Calculated properties

We ran PBEsol on Zn-Zr co-doped wurtzite AlN with 16.7% Zn and 16.7% Zr on the cation sites ((0001) film, equibiaxial strain -1%, one SQS realization (Al32Zn8Zr8N48), single polarization domain) (remark: the same calculation in r2SCAN+rVV10 missed its lab check) and found that its piezoelectric constant d33,f of a clamped film (along its normal) is 7.26 pm/V.
When a Ge dangling bond bonded to two Si atoms and one Ge atom near the interface between SiO2 and fully relaxed Si0.5Ge0.5(001) (0.9 Å into the Si0.5Ge0.5 from interface 1, total charge 0, reaction: Ge• + H2 → Ge-H + H) is calculated with r2SCAN + transition-state theory with a kT/h prefactor (remark: one path at one site in one model; the released atom ends up bonded, not free; the same calculation in HSE06 missed its lab check), the log10 of the zero-point-corrected forward rate per second (at 125 °C) is -2.9, the log10 of the zero-point-corrected forward rate per second (at 400 °C) is 3.8, the log10 of the zero-point-corrected reverse rate per second (at 125 °C) is 0.1 and the log10 of the zero-point-corrected reverse rate per second (at 400 °C) is 5.6.
When the oxygen-nitrogen pair (O_i–N_Ge) in diamond-cubic Ge (space group Fd-3m, cubic) (energetically preferred configuration in each charge state) is calculated with HSE06, the transition level above the valence band top at a hydrostatic volume change of -1.5% (0/-1) is 0.334 eV, the transition level above the valence band top at a hydrostatic volume change of +1.5% (0/-1) is 0.351 eV, the transition level above the valence band top at -2% biaxial strain in the (001) plane in the most favourable orientation (0/-1) is 0.246 eV, the transition level above the valence band top at +2% biaxial strain in the (001) plane in the most favourable orientation (0/-1) is 0.180 eV, the transition level above the valence band top at -1% strain under uniaxial stress along [110] in the most favourable orientation (0/-1) is 0.253 eV and the transition level above the valence band top at +1% strain under uniaxial stress along [110] in the most favourable orientation (0/-1) is 0.290 eV.
We ran transition-state theory on r2SCAN+rVV10 on the reaction GeH4(g) → GeH3* + H* (dissociative adsorption) at the two atoms of one dimer (bare Si and bare Si) on clean Si(001)-2×1, with one As atom in the nearest like top site that isn't bonded to the site (2.36 nm² cell) (remark: this method missed its lab check on barriers) and found that its log10 of the rate constant of crossing the barrier in s⁻¹ (from the adsorbed state, 800 °C) is 10.7 and its log10 of the rate constant of crossing the barrier in s⁻¹ (from the adsorbed state, 1000 °C) is 11.0.
We ran r2SCAN on CoSi2 (space group Fm-3m) (fluorite-type structure, in tension along [110], other stresses relaxed) (remark: past the first instability in r2SCAN) and found that its true tensile stress (at 15% tensile strain) is 30.1 GPa, its true tensile stress (at 16.2% tensile strain) is 31.1 GPa, its true tensile stress (at 16.9% tensile strain) is 30.8 GPa, its true tensile stress (at 17.2% tensile strain) is 30.6 GPa and its true tensile stress (at 17.5% tensile strain) is 25.1 GPa.
We ran PBE0-D3(BJ)//ωB97X-D3(BJ) on gaseous HfClBr (name: bromochlorohafnium) (remark: not checked against measurements) and found that its vertical ionization energy is 8.04 eV, its adiabatic ionization energy is 7.34 eV, its vertical electron affinity is 1.27 eV, its adiabatic electron affinity is 1.32 eV and its anion vertical detachment energy is 1.44 eV.
When gaseous MoO2ClBr (name: bromochlorodioxomolybdenum) is calculated with binary-encounter-Bethe (BEB) theory on Hartree-Fock orbitals with an ωB97M-V threshold (remark: not checked against measurements; Hartree-Fock's electronic state may differ from DFT's), the total electron-impact ionization cross section at 100 eV is 12.1 Å², the total electron-impact ionization cross section at 200 eV is 9.88 Å², the total electron-impact ionization cross section at 500 eV is 5.95 Å² and the total electron-impact ionization cross section at 1000 eV is 3.65 Å².
When thermal ALD of Al3Ti on Al-terminated Al3Ti(110) from Ti(N(CH3)2)3Cp, then AlH3(N(CH3)3) (doses: 10 Pa for 2 s then 100 Pa for 10 s, with 5 s purges) is calculated with a mean-field microkinetic model on RPBE//rev-vdW-DF2 (worse than guessing on published processes) (remark: this model missed its lab check; the model has no sink for the precursor's carbon, so any that stays limits growth; saturation is unsure, as dense layers rebuild the surface; the cycles deposit an excess of the co-reactant's metal; the co-reactant alone keeps depositing its own metal), the net Al growth per cycle (400 °C) is 720000 atoms/nm² and the net Ti growth per cycle (400 °C) is 0.00 atoms/nm².
We ran RPBE on regular In–O bond near the interface between amorphous InGaZn4O7 and amorphous HfO2 on top of it (0.7 Å into the amorphous InGaZn4O7 from interface 2, total charge 0, reaction: among the atoms of In-O + HF, a step that breaks Ga-F, Zn-O, Zn-O, Zn-O, O-Hf, Hf-O, Hf-O and O-H and forms Zn-F, Zn-O, Zn-O, O-Hf, O-Hf, Hf-O, Hf-O and O-H) (remark: one path at one site in one model; a more direct path may be much lower; an end point may not be fully relaxed; may include a change elsewhere in the stack; more than one step, with one saddle converged; not checked against measurements) and found that its energy of the transition state relative to the neutral site alone and HF in the gas is 0.86 eV.
We ran optB88-vdW//r2SCAN+rVV10 on the reaction Hf(NMe2)4 → HfC8H24N4(H)* (in which the surface's O-H bond parts, with what it took from the surface in brackets; Hf(NMe2)4 = tetrakis(dimethylamido)hafnium) at a full inhibitor layer of pyrrole (bound by pyrrole + OH* → C4H4N* + H2O; 3.3 per nm²) on amorphous HfO2 with 6.7 OH/nm² (surface cell area 1.19 nm²) (remark: not checked against measurements; one patch of a glass that a learned potential made) and found that its reaction energy (from the separated reactants to the adsorbed products) is -1.95 eV.
We ran PBE0-D3(BJ) on gaseous SiH3(vinyl) and found that its dipole moment is 0.75 D, its HOMO energy is -8.02 eV, its computed HOMO-LUMO gap is 7.46 eV, its zero-point energy is 175.3 kJ/mol, its standard entropy at 298 K is 286 J/(mol K) and its harmonic wavenumber of the strongest infrared band is 924 cm-1.
We ran PBE0-D3(BJ)/SMD//B3LYP-D4 on the aqueous cleavage of the Zr-O bond of Zr(OH)2F-OZr(OH)3 (a cluster model of ZrO2) by H2O2 (keeping its O-O bond) (3 further explicit waters, etchant at 1 mol/L, an alternative to the lowest path found, a path on which the metal first binds the new group) (remark: this method missed its lab check; rough, as a constrained structure stands in for a saddle; the metal has fewer neighbors than in many solids, so may react far more easily than its film; the metal may hold too few waters; ωB97M-V's barriers on metals are below measured ones; forms with a further bridge, which can be much lower, were left out) and found that its Gibbs energy barrier at 25 °C (largest rise from the reactants or any minimum reached first) is 85.8 kJ/mol.
When an O atom (bonded to C, and to Ru of the surface) of intact adsorbed acetic acid on 0.25 ML O(hcp)/Ru(0001)-(2×2) (θ = 0.99 nm⁻²) is calculated with r2SCAN+rVV10, the bond length O-C is 1.24 Å, the bond length O-Ru (to the surface) is 2.13 Å and the height above the adsorbate-free surface's top heavy atom is 0.9 Å.
We ran r2SCAN-D4/SMD//B3LYP-D4 on the aqueous cleavage of the B-N bond of B(OH)2-NHB(NH2)2 (a cluster model of boron nitride) by water (pure water, 3 explicit water molecules added, via the associative pathway) (remark: this method missed its lab check) and found that its Gibbs energy barrier at 25 °C (largest rise from the reactants or any minimum reached first) is 69.0 kJ/mol and its log10 of the Eyring rate per bond in s⁻¹ (25 °C, in pure water) is 0.7.
We ran B2GP-PLYP-D3(BJ)//ωB97X-D3(BJ) on the gas-phase dissociative electron attachment e⁻ + TeMeBr → TeMe⁻ + Br (remark: not checked against measurements) and found that its thermochemical threshold energy at 0 K is 0.53 eV.
When TaN (space group P-6m2, hexagonal) (WC-type phase, biaxial tension in (11-20), εxx = εyy, σzz = 0, z normal to the plane) is calculated with RPBE, the mean in-plane true stress (at 0.8% biaxial strain) is 5.72 GPa, the mean in-plane true stress (at 2% biaxial strain) is 13.8 GPa, the mean in-plane true stress (at 4% biaxial strain) is 25.5 GPa, the mean in-plane true stress (at 6% biaxial strain) is 34.7 GPa, the mean in-plane true stress (at 8% biaxial strain) is 41.4 GPa and the mean in-plane true stress (at 10% biaxial strain) is 45.5 GPa.
When a Ga atom (bonded to 4 O; 2.67 Å from the defect) at an O vacancy (charge +2; the missing O was bonded to 1 Ga and 2 Zn; nearest metals Zn at 2.4 Å, Zn at 2.5 Å, Ga at 2.7 Å, In at 2.9 Å and Ga at 3.4 Å) in amorphous multicomponent oxide with In, Ga and Zn cations in a mole ratio of 5:1:3 is calculated with HSE06 on r2SCAN geometries (remark: such values missed their lab check; a learned potential made the glass), the quadrupole coupling C_Q of ⁷¹Ga is 14.2 MHz.
We ran r2SCAN+rVV10+SOC on (SH)_N in free-standing monolayer h-BN (remark: such values missed their lab check) and found that its transition level above valence band (+1/0) is -0.50 eV, its transition level relative to the vacuum level (+1/0) is -6.54 eV, its transition level above valence band (0/-1) is 5.38 eV and its transition level relative to the vacuum level (0/-1) is -0.67 eV.
We ran optB88-vdW//rev-vdW-DF2 on the reaction Al(N(CH3)2)F2* → Al(N(CH3)2)F* + F* on Al/Ni-terminated NiAl(110) (remark: the same calculation in rev-vdW-DF2 missed its lab check; the top lies below the separated reactants or products) and found that its activation barrier from the adsorbed reactant is 0.78 eV and its energy of the transition state relative to the gas-phase reactant is -1.59 eV.
We ran rev-vdW-DF2 on Rh(cyclo[CH2CHCHCHCHCH])(EtCp) adsorbed on Rh(111) (remark: this method missed its lab check) and found that its formation energy (against Rh(s), CH4(g) and H2(g)) is 10.48 eV.
We ran PBE0-D3(BJ) on the gas-phase reaction ZnCl(iPr-amd) → ZnCl + iPr-amd (iPr-amd: N,N'-diisopropylacetamidinato) (remark: not checked against measurements) and found that its bond dissociation enthalpy at 298 K is 354.5 kJ/mol and its reaction entropy at 298 K and 1 bar is 173 J/(mol K).
We ran RPA@PBEsol//r2SCAN+rVV10 on EtSH adsorbed on Si(111), with one H on each top Si atom (coverage 0.87 per nm², intact) (remark: not checked against measurements) and found that its adsorption energy (negative if bound) is -0.18 eV.
We ran LAK on r2SCAN geometries on an O atom (bonded to 2 In and 2 Zn; 3.81 Å from the defect) at an O vacancy (charge +2; the missing O was bonded to 2 Ga and 1 Zn; nearest metals Ga at 1.8 Å, Zn at 2.0 Å, Ga at 2.1 Å, Ga at 3.3 Å and Ga at 3.7 Å) in amorphous InGaZnO4 of low density (5.53 g/cm³) (remark: such values missed their lab check; a learned potential made the glass) and found that its quadrupole coupling C_Q of ¹⁷O is -1.73 MHz.
When an O atom (bonded to 4 In; 2.56 Å from the defect) at interstitial H (charge -1; as H on metal; nearest metals In at 1.8 Å, In at 2.0 Å, In at 2.4 Å, In at 3.2 Å and In at 3.6 Å) in amorphous multicomponent oxide with In, Ga and Zn cations in a mole ratio of 4:1:1 is calculated with r2SCAN (remark: such values missed their lab check; a learned potential made the glass; the structure isn't a minimum in HSE06; usually not the lowest form at this charge; includes a lasting rearrangement of the glass), the quadrupole coupling C_Q of ¹⁷O is -1.32 MHz and the field-gradient asymmetry η is 0.74.
We ran harmonic transition-state theory on r2SCAN+rVV10//rev-vdW-DF2 on IrF* → Ir* + F* on O-precovered Ir(211) (11.0 O/nm²) (supercell area of 1.09 nm²) (remark: the same calculation in rev-vdW-DF2 missed its lab check on clean surfaces' barriers; the layer rearranges into a higher form than its reference, and a lower one may exist; the barrier may be too high, as the path starts above the reactants' lowest state; the search may have missed a lower arrangement of the layer) and found that its log10 of the forward rate constant in s⁻¹ (200 °C) is 7.2, its log10 of the forward rate constant in s⁻¹ (300 °C) is 8.0 and its log10 of the forward rate constant in s⁻¹ (400 °C) is 8.6.
When an interstitial iron atom (Fe_i) in 4H-SiC (space group P6_3mc, hexagonal) (net spin moment: 1 μB for charge -1, 0 μB for charge -2) is calculated with r2SCAN (remark: such values missed their lab check), the relaxation energy (charge -1, from the geometry of charge -2) is 0.30 eV, the Huang Rhys factor (charge -1, from the geometry of charge -2) is 4.4, the effective phonon energy (charge -1, along the -1/-2 configuration coordinate) is 58 meV, the relaxation energy (charge -2, from the geometry of charge -1) is 0.28 eV, the Huang Rhys factor (charge -2, from the geometry of charge -1) is 4.1 and the effective phonon energy (charge -2, along the -1/-2 configuration coordinate) is 58 meV.
We ran PBEsol on wurtzite AlN with Mg on 16.7% of the cation sites and Hf on 16.7% of the cation sites ((0001) film at +2% biaxial strain, one quasi-random Al32Mg8Hf8N48 cell, single domain) (remark: not checked against measurements) and found that its piezoelectric constant e33 is 3.28 C/m², its piezoelectric constant e31 is -0.67 C/m², its piezoelectric constant e15 is -0.17 C/m² and its piezoelectric constant e31,f of a clamped film is -3.20 C/m².
We ran transition-state theory with Eckart tunneling on ωB97M-V//ωB97X-D3(BJ) on the gas-phase reaction WF6 + Si(OOH)(OSiH3)3 → W(OOSi(OSiH3)3)F5 + HF (second reactant: a molecular model of a hydroperoxide; surface modeled: silica) (remark: not checked against measurements) and found that its log10 of the rate constant in cm³ molecule⁻¹ s⁻¹ (100 °C, high-pressure limit) is -26.5, its log10 of the rate constant in cm³ molecule⁻¹ s⁻¹ (200 °C, high-pressure limit) is -24.3, its log10 of the rate constant in cm³ molecule⁻¹ s⁻¹ (300 °C, high-pressure limit) is -22.9 and its log10 of the rate constant in cm³ molecule⁻¹ s⁻¹ (400 °C, high-pressure limit) is -21.9.
We ran PBEsol on the GaN(10-10)-supported Pt_2 cluster (bare support) (most stable cluster geometry obtained, surface reaction not included) (remark: the same calculation in r2SCAN+rVV10 missed its lab check; the program warned about an electronic state) and found that its binding energy per atom against free atoms (positive if bound) is 4.53 eV.
When MoCl5 adsorbed on a full inhibitor layer of CF3C2H4SH (bound by CF3C2H4SH + OH* → C3H4SF3* + H2O; 2.7 per nm²), less one molecule per cell, on amorphous Al2O3 with 7.2 OH/nm² (surface cell area 1.11 nm²) is calculated with transition-state theory on r2SCAN+rVV10 (remark: not checked against measurements; one patch of a glass that a learned potential made; the slab has a lower form; with estimated vibrations), the Arrhenius activation energy of molecular desorption (400 °C) is 1.85 eV, the log10 of the prefactor of molecular desorption in s⁻¹ (400 °C) is 19.4, the log10 of the rate constant of molecular desorption in s⁻¹ (250 °C) is 1.6, the log10 of the rate constant of molecular desorption in s⁻¹ (400 °C) is 5.6 and the log10 of the rate constant of molecular desorption in s⁻¹ (550 °C) is 8.1.
When boron hopping between interstitial positions in CuAu-I ordered GaInAs2 (space group P-4m2, tetragonal) (an ordered alloy, path: the lowest for long-range travel within one plane, charge +1) is calculated with PBEsol (remark: not checked against measurements), the migration barrier is 0.98 eV, the migration volume (positive if pressure raises the barrier) is -0.1 Å³, the slope of the migration barrier with tensile biaxial strain in the (001) plane is 124 meV/%, the slope of the migration barrier with tensile strain under uniaxial stress along [100] of the tetragonal cell (minimum over orientations) is 32 meV/% and the slope of the migration barrier with tensile strain under uniaxial stress along [100] of the tetragonal cell (maximum over orientations) is 81 meV/%.
We ran r2SCAN on an H atom (neighbours Zn at 1.74 Å (which has 3 O), In at 1.79 Å (4 O); nearest O at 2.54 and 2.85 Å) at an O vacancy holding one H (charge +1; as H on metal; the missing O was bonded to 2 In and 2 Zn; nearest metals In at 1.9 Å, Zn at 1.9 Å, In at 2.4 Å, Zn at 2.4 Å and Zn at 3.7 Å) in amorphous multicomponent oxide with In, Ga and Zn cations in a mole ratio of 2:1:3 (remark: such values missed their lab check, which had only other elements; a learned potential made the glass) and found that its quadrupole coupling C_Q of ²H is 0.062 MHz and its field-gradient asymmetry η is 0.33.